Simulation summary

According to PBEsol, Ca₂ZnCuO₄ (Cmmm) has a R at 589 nm of 22.15 %, a refractive index n (λ = 589 nm) of 1.784, a 589 nm extinction coefficient of 1.190, a refractive index n (λ = 193 nm) of 1.916 and a 193 nm extinction coefficient of 0.661.

According to PBE0, LuScC₃N₆ (Cm) has a R at 589 nm of 13.39 %, a refractive index n (λ = 589 nm) of 2.154, a 589 nm extinction coefficient of 0.000, a refractive index n (λ = 193 nm) of 2.656 and a 193 nm extinction coefficient of 0.985.